CsKTe in P63, no. 173; SCAN; heat of formation -1.2 eV atom⁻¹
BaSr5As3 in P-1, no. 2; r²SCAN; cell volume per atom 36 A^3/atom
SnOS in Pnma; r2SCAN+rVV10; heat of formation -1.1 eV atom⁻¹
full-Heusler ScPt2Sn; r²SCAN; magnetic moment 0.0 μB per atom
YScZrO5 in P21/c, no. 14; r²SCAN; cell volume per atom 12 A^3/atom
Mn2NiPdCu4 in P4/mmm; r²SCAN; cell volume per atom 12 A^3/atom
MoGa2B in P-3m1, no. 164; r²SCAN; cell volume per atom 14 A^3/atom
AgGa4P3Se2 in R3m, no. 160; r2SCAN+rVV10; magnetic moment 0.0 μB per atom